Computed values

formula; case; method; remark; work function [eV]
ZrSnS2Te2; sheet; r²SCAN; doubtful; 5.6